compound  symmetry  case  method  remark  result
unsupported (11-20) nanosheet of 10 cation layers taken from the wurtzite polymorph of AlN (P6_3mc)  -  with 4 H2O taken up on each face per 27 Å² cell  r²SCAN+rVV10  this method missed its lab check  surface energy per unit area (mean of both faces, relative to the crystal and free H2O at 0 K) -2.38 J/m2; reaction energy per H2O taken up by the bare film (negative if exothermic) -2.133 eV
amorphous 3:1:2 indium-gallium-zinc oxide  -  O atom (neighbours Zn at 1.83 Å (which has 3 O), In at 2.09 Å (5 O), In at 2.11 Å (6 O); 2.98 Å from the defect) at an O vacancy (charge +2; the missing O was bonded to 2 In and 2 Zn; nearest metals Zn at 1.9 Å, In at 2.2 Å, In at 2.3 Å, Zn at 2.5 Å and In at 3.6 Å)  r²SCAN ΔSCF  not checked against measurements; a learned potential made the glass; without the cell's charged background, about 0.2 eV higher per unit of positive charge  ΔEB(O 1s) with respect to the pristine-film O average 0.17 eV
HfO2  Pca21  Zr migration by the interstitial mechanism, path: the lowest for long-range travel along one line, charge +4  r²SCAN  depends on the cell's size; a rival form or path lies close; not checked against measurements  minimum eigenvalue of ΔPij = Pij(saddle) − ⟨Pij(ground state)⟩, averaged over orientations, P being the elastic dipole tensor (positive for expansion) -16.3 eV; ΔP2 (ΔP1 ≤ ΔP2 ≤ ΔP3), principal values of the saddle-point elastic dipole minus the orientation-averaged ground-state dipole, positive = expansive -6.3 eV; ΔP_max, largest principal elastic dipole of the transition state after subtracting the orientation-averaged ground-state dipole (positive for dilatation of the crystal) 6.2 eV
formation of Mo(NH)(OH)* and H* from Mo(NH2)(OH)* on the Mo/N-terminated β-Mo2N(001) slab  -  -  rev-vdW-DF2  this method missed its lab check; the program warned about an electronic state  activation barrier relative to the adsorbed reactant 1.11 eV